First-principles data

Sn₂Ge₄SiC (Fmm2) (+2.4% uniaxial strain along [001]) was studied in DFT (PBEsol), where its volume equals 22.0 Å³/atom.

Within DFT (r2SCAN), Sb₂CrO₂Se₃ (I4/mmm) is found to have a lowest optical phonon at the zone centre (negative if imaginary) of -41.55 cm⁻¹.

Within hybrid DFT (HSE06), Ge₆STe₅ (C2/m) (remark: doubtful) is found to have a hole mass (harmonic mean over directions) of 0.027 m_e.

Cd4MgZnSe5Te (Cm) (-2% biaxial strain in the (001) plane) was studied in hybrid DFT (HSE06) (remark: without LO-TO splitting), where its top optical phonon equals 305 cm-1.